When Au2AsBi (I-42d) (on the lattice of Tl2AsBi) is calculated with r2SCAN meta-GGA, the density of states within about 0.2 eV of the Fermi level is 0.845 states/eV per atom.
We ran optB86b-vdW on Au6In2SnSb (Pmm2) and found that its density of states within about 0.2 eV of the Fermi level is 0.403 states/eV per atom.